AgCu [Pm-3m] by DFT (PBEsol) => cell volume per atom 14.0 A^3/atom